The B–Ru antisite pair in WC-type RuB (charge: 0) was studied in r2SCAN meta-GGA, where its formation energy of a close antisite pair equals 10.39 eV.
The Ca–Ge antisite pair in CaGeN₂ (space group No. 122) (charge: 0) was studied in r2SCAN meta-GGA, where its formation energy of a close antisite pair equals 6.37 eV.
Within r2SCAN meta-GGA, the Co–Nb antisite pair in CoNb₃S₆ (space group No. 182) (charge: 0) is found to have a formation energy of a close antisite pair of 2.11 eV.
Within r2SCAN meta-GGA, the As–V antisite pair in Ag₂VO₂(AsO₄) (space group No. 2) (charge: 0) is found to have a formation energy of a close antisite pair of 0.97 eV.
The Sc–Zn antisite pair in B2 ScZn (space group No. 221) (charge: 0) was studied in r2SCAN meta-GGA, where its formation energy of a close antisite pair equals 2.12 eV.
Within r2SCAN+rVV10, Ga and Te on each other's sites in Ga2Te5 (space group I4/m) (charge: 0) is found to have a formation energy of a close antisite pair of 2.62 eV.
Within r2SCAN meta-GGA, the Be–S antisite pair in zinc-blende BeS (space group No. 216) (charge: 0) (remark: ends as another defect, in which an exchanged atom lies far from the site that it was given) is found to have a formation energy of a close antisite pair of 11.08 eV.
Au and Sc on each other's sites in ScAu2 (space group I4/mmm) (charge: 0) was studied in r2SCAN meta-GGA, where its formation energy of a close antisite pair equals 3.21 eV.
Within r2SCAN meta-GGA, the Hg–Tl antisite pair in SmScHgTl (space group No. 216) (charge: 0) is found to have a formation energy of a close antisite pair of 0.11 eV.
The Al–Ga antisite pair in CuAu-ordered GaAlAs₂ (space group No. 115) (charge: 0) was studied in r2SCAN meta-GGA, where its formation energy of a close antisite pair equals -0.01 eV.
The Fe–Ga antisite pair in Co₂FeGa (space group No. 225) (charge: 0) was studied in r2SCAN meta-GGA, where its formation energy of a close antisite pair equals 0.58 eV.
Within r2SCAN meta-GGA, the Co–Ni antisite pair in CoNi₃Si₈ (space group No. 221) (charge: 0) is found to have a formation energy of a close antisite pair of 0.07 eV.
Within r2SCAN meta-GGA, B and Mo on each other's sites in β-MoB (space group Cmcm) (charge: 0) (remark: ends as another defect, in which an exchanged atom lies far from the site that it was given) is found to have a formation energy of a close antisite pair of 5.63 eV.
The Co–Sn antisite pair in Co₂₁Sn₂B₆ (space group No. 225) (charge: 0) was studied in r2SCAN meta-GGA, where its formation energy of a close antisite pair equals 0.50 eV.
Within r2SCAN meta-GGA, the Hf–Ti antisite pair in HfTi₃N₄ (space group No. 221) (charge: 0) is found to have a formation energy of a close antisite pair of -0.21 eV.
Ir and V on each other's sites in VIr3 (space group Pm-3m) (charge: 0) was studied in r2SCAN meta-GGA, where its formation energy of a close antisite pair equals 2.17 eV.
The Mo–Sc antisite pair in Sc₂Mo₃O₁₂ (space group No. 60) (charge: 0) was studied in r2SCAN meta-GGA, where its formation energy of a close antisite pair equals 4.67 eV.
The Mg–Zn antisite pair in YMgZn (space group No. 189) (charge: 0) was studied in r2SCAN meta-GGA, where its formation energy of a close antisite pair equals 0.70 eV.
Within r2SCAN meta-GGA, the Nb–Sr antisite pair in SrNb₂O₄ (space group No. 57) (charge: 0) is found to have a formation energy of a close antisite pair of 8.44 eV.
The In–Sb antisite pair in InSb₂Te₄ (space group No. 166) (charge: 0) was studied in r2SCAN+rVV10, where its formation energy of a close antisite pair equals -0.04 eV.
Within r2SCAN+rVV10, Ba and Sn on each other's sites in Ba2CaSnSe4 (space group P2/m) (charge: 0) is found to have a formation energy of a close antisite pair of -0.33 eV.
The O–S antisite pair in Cd₂OS (space group No. 122) (charge: 0) was studied in r2SCAN meta-GGA, where its formation energy of a close antisite pair equals 0.32 eV.
The Bi–Ti antisite pair in Bi₁₂TiO₂₀ (space group No. 197) (charge: 0) was studied in r2SCAN meta-GGA, where its formation energy of a close antisite pair equals 1.49 eV.
The Be–P antisite pair in BeP₂ (space group No. 92) (charge: 0) was studied in r2SCAN meta-GGA, where its formation energy of a close antisite pair equals 3.22 eV.
O and S on each other's sites in Bi2(SO4)3 (space group C2/c) (charge: 0) was studied in r2SCAN meta-GGA (remark: ends as another defect, in which an exchanged atom lies far from the site that it was given), where its formation energy of a close antisite pair equals 7.15 eV.
Within r2SCAN meta-GGA, Al and Ti on each other's sites in Ti5Al2C3 (space group R-3m) (charge: 0) is found to have a formation energy of a close antisite pair of 3.06 eV.
The N–Si antisite pair in gamma-Si₃N₄ (charge: 0) was studied in r2SCAN meta-GGA (remark: ends as another defect, in which an exchanged atom lies far from the site that it was given), where its formation energy of a close antisite pair equals 13.47 eV.
Within r2SCAN meta-GGA, the Ga–Pt antisite pair in ZrPtGa (space group No. 190) (charge: 0) is found to have a formation energy of a close antisite pair of 1.19 eV.
The Li–Nb antisite pair in Li₂NbF₆ (space group No. 162) (charge: 0) was studied in r2SCAN meta-GGA, where its formation energy of a close antisite pair equals 3.83 eV.
The Rh–Te antisite pair in 1T-RhTe₂ (charge: 0) was studied in r2SCAN+rVV10, where its formation energy of a close antisite pair equals 3.11 eV.
The Li–Tl antisite pair in Li₂Tl (space group No. 63) (charge: 0) was studied in r2SCAN meta-GGA, where its formation energy of a close antisite pair equals 0.60 eV.
The Sn–Te antisite pair in SnTe (space group No. 62) (charge: 0) was studied in r2SCAN+rVV10, where its formation energy of a close antisite pair equals 2.02 eV.